Computed values

monoclinic YHfTi2N4 in P2/m, no. 10 was studied in PBEsol, where its calculated bandgap equals 0.0 eV.

V4MnRu in P4/mmm (+1.5% shear strain between [100] and [001]) was studied in mTASK, where its N(E) within ~0.2 eV of E_F equals 0.542 states/eV per atom.

Within r2SCAN+rVV10, triclinic C8H10N2O6 in P1, no. 1 (at 3 GPa) (remark: doubtful) is found to have an electron effective mass of 3.88 m_0.

Within PBEsol, tetragonal PbSrSn2O6 in P4/mmm, no. 123 (at 6 GPa) is found to have a cell volume per atom of 13 Å^3/atom.

trigonal PbMoF6 in P312, no. 149 (-1.5% [0001] uniaxial strain) was studied in HSE06, where its net magnetization equals 0.2 μ_B/atom.

Nb6AlGaC2 in Amm2 (+3% biaxial strain in the (010) plane) was studied in r²SCAN (remark: doubtful: the average over energy may be far from the value at the Fermi level itself, and can even change the other way), where its N(E) within ~0.2 eV of E_F equals 0.407 states/eV per atom.

Within SevenNet-0 (machine-learned potential), tetragonal LaYO2Te in I4mm, no. 107 is found to have an incompressibility of 65 GPa.

Within r²SCAN, CoAg6Al in P4/mmm (on the lattice of CoPt6Al) is found to have a mean nearest-neighbor separation of 2.737 Å and a mean Ag-site bond distance (CN = 12) of 2.744 Å.

CsGeO6Cl in P312 was studied in mBEEF, where its calculated bandgap equals 2.9 eV.

Within HSE06, orthorhombic YAuOTe in Cmme, no. 67 is found to have a calculated bandgap of 0.9 eV.

Within EAM (force field), A15 tungsten (-2% [111] uniaxial strain) is found to have a total energy per atom referenced to zero strain of 4.428 meV atom⁻¹ and a uniaxial stress (+ tensile, − compressive) of -4.512 GPa.

monoclinic Ru5Co2Ni5 in C2/m, no. 12 was studied in PET-OMat-S (machine-learned potential), where its formation energy per atom equals 0.1 eV per atom.

Within PBEsol, alpha-quartz germania in P3121, no. 152 (+0.75% [1-100] uniaxial strain) (remark: doubtful) is found to have a hole effective mass (harmonic mean over directions) of 5.725 m_0.

Within LDA, trigonal Ca3Ag2Sn2P4 in P-3m1, no. 164 is found to have a calculated bandgap of 0.0 eV.

tetragonal Co3Cu5 in P4/mmm, no. 123 was studied in EAM (force field), where its cell volume per atom equals 12 Å^3/atom.

Within RPA@r2SCAN, La2V2B3 in C2/m is found to have a formation energy per atom of 0.0 eV per atom.

orthorhombic ordered Ga0.25Al0.75P0.5As0.5 in Cmm2, no. 35 was studied in r²SCAN, where its cell volume per atom equals 22 Å^3/atom.

Within PET-OMat-S (machine-learned potential), trigonal Sc2PdNi3Al2 in P3m1, no. 156 is found to have a cell volume per atom of 15 Å^3/atom.

Ta5Nb3N8 in Amm2 was studied in rVV10 (remark: doubtful: it includes the strain energy of another functional's geometry), where its formation energy per atom equals -1.1 eV per atom.

cubic Sr3NiO in Pm-3m, no. 221 was studied in PBEsol, where its cell volume per atom equals 25 Å^3/atom.

rhombohedral CdIrF6 in R-3, no. 148 was studied in r²SCAN, where its formation energy per atom equals -2.0 eV per atom.

tetragonal Ti2FeCu9 in P4/mmm, no. 123 (at the lattice parameters of Ti2FeNi9) was studied in HSE06, where its N(E) within ~0.4 eV of E_F equals 0.455 states/eV per atom, its spin polarization around the Fermi energy equals 4.03 % and its maximum atom-resolved spin moment equals 3.006 μB.

Within GAM, orthorhombic Ti4Ru2Fe4Ir2Zn3Ga in Fmm2, no. 42 (at 4 GPa) (remark: doubtful) is found to have a N(E) within ~0.4 eV of E_F of 0.909 states/eV per atom, a spin polarization around the Fermi energy of -59.23 % and a maximum atom-resolved spin moment of 2.457 μB.

Ba6Au3Sb2As in C2/c was studied in HSE06, where its calculated density equals 7.024 g/cc, its mean nearest-neighbor separation equals 3.486 Å, its lattice parameter a equals 10.01 Å, its b-axis length equals 17.36 Å, its lattice constant c equals 10.00 Å and its β angle of the conventional unit cell equals 109.4 deg.